Computed values

- (O2)Al2F7 (P-1): r²SCAN+rVV10 (remark: the magnetic order is undecided) maximum on-site magnetic moment 0.30 Bohr magnetons, saturation magnetic polarisation Js 0.00 T, energy by which FM order is favored over the best competing order -0.4 meV per magnetic atom
- Ti₃La₅O₁₂ (P2₁/c): r²SCAN+U (remark: the magnetic order is undecided) maximum on-site magnetic moment 0.67 Bohr magnetons, saturation magnetic polarisation Js 0.04 T, energy by which FM order is favored over the best competing order -9 meV per magnetic atom